Simulation summary

DFT (LDA) run on TaNb2WTe8 in Imm2 (remark: doubtful: it includes the strain energy of another functional's geometry) finished: energy of formation = -0.26 eV/atom